Task: estimate the r²SCAN+rVV10 result for the band of the Al-C stretch of CH3 bonded to Al (mixed with the antisymmetric Al-O stretch of O bonded to two Al and C; one mode per cell) at the reacting site after the step O-SiMe3* + [AlMe2(OiPr)]2 → O-Al2Me3(OiPr)2* + SiMe4 (earlier: SiMe3(NMe2) binds at O-H and loses NMe2 as HNMe2) on OH-terminated α-cristobalite SiO2(101) with 4.9 single Si-OH groups per nm² (A_cell = 1.6 nm²) (remark: the product may have lower forms; less sure, as it couples to atoms that were held).
Answer: relative weight of the specified vibration in the band 33 %